Calculated properties

Task: estimate the r2SCAN ΔSCF on r2SCAN+rVV10 geometries result for a surface Ti atom (bonded to 5 O, and to Cl of the adsorbate; 1.6 Å below the adsorbate-free surface's top heavy atom) beside intact adsorbed SiH2Cl2 on hydroxylated anatase TiO2(001) surface (4.7 terminal OH/nm²) (coverage 0.78 per nm²) (remark: its lab check passed, but had no case like this; the real surface's full reconstruction is left out; partly dissociated, with a bond stretched by over 18%; less sure for a transition metal in a compound).
Answer: Ti 2p3/2 chemical shift referenced to the substrate's own Ti 2p3/2 line -0.07 eV, initial-state part of BE(Ti 2p3/2) − BE(substrate Ti 2p3/2) -0.14 eV and final-state relaxation term in BE(Ti 2p3/2) − BE(substrate Ti 2p3/2) 0.07 eV